Calculated properties

| formula | symmetry | system | theory | remark | static permittivity |
|---|---|---|---|---|---|
| Mg2Cd3Se2Te3 | Imm2 | at 2 GPa | DFT (PBEsol) | doubtful | 9.5 |
| Mg4CdS5 | I-4m2 | - | DFT (PBEsol) | - | 7.2 |
| Ca4BaTe5 | I4/mmm | - | r2SCAN meta-GGA | - | 13.3 |
| AcScF6 | R-3m | at 8 GPa | DFT (PBEsol) | - | 16.3 |